Calculated properties

SnBNSe in P21 was studied in r2SCAN+rVV10, where its magnetic moment equals 0.00 μB/atom.

SiSe2 in P-3m1 was studied in HSE06+D3, where its magnetic moment equals 0.00 μB/atom.

Ti₅WO₁₃ in P2₁/c was studied in DFT-HSE06, where its calculated Eg equals 3.65 eV.

Within r2SCAN+U+rVV10, CuNi3O4 in P4122 is found to have a volume of 9.2 Å^3/atom.

Within revTPSS, InRhO₃ perovskite is found to have a calculated density of 7.95 g/cm^3.

Within DFT-r2SCAN, chalcopyrite BeGeP₂ (temperature: 300) is found to have a c-axis lattice thermal conductivity at 300 K from the Boltzmann transport equation with r2SCAN of 69.74 W/(m K) and a lattice thermal conductivity enhancement on isotopic purification at 300 K (r2SCAN) of 19.5 %.

BaFeN2 in C2/c was studied in DFT-r2SCAN, where its calculated Eg equals 0.00 eV.

Mg₅Sn₃(CN₂)₂N₆ in R3̄m was studied in DFT-r2SCAN, where its frequency of the lowest Γ-point optical mode equals 23 cm⁻¹ and its ω_max(Γ) with LO–TO splitting equals 2304 cm⁻¹.

Cs₄Cu₂HgO₄ in C2/m was studied in r2SCAN+U, where its heat of formation equals -1.13 eV atom⁻¹.

Within r2SCAN with the coupling to phonons, Y₂NbRu₂ in Fdd2 is found to have a linear specific heat coefficient at the r2SCAN level of 20.83 mJ/(mol K²).

CaGa₂Si₂As₂ in R3̄m was studied in DFT-r2SCAN, where its incompressibility equals 71 GPa.

Y₃GeS₂ in Immm was studied in r2SCAN, from the optical spectrum, where its ωp,intra equals 4.14 eV.

Ba3Al3Ge2Si in P-62m was studied in r2SCAN+rVV10, where its incompressibility equals 51 GPa.

Mg₆(NO₃)(OH)₇F₄ in P2₁ was studied in DFT-HSE06, where its calculated Eg^dir equals 4.95 eV.

Bi2S3 in Pnma was studied in HSE06+D3, where its calculated Eg equals 1.86 eV. When it is measured, the band gap is 1.3 eV (direct).

PbGe₄Si₃ in I4̄2m (temperature: 300) was studied in r2SCAN+rVV10, where its c-axis lattice thermal conductivity at 300 K from the Boltzmann transport equation with r2SCAN equals 17.74 W/(m K).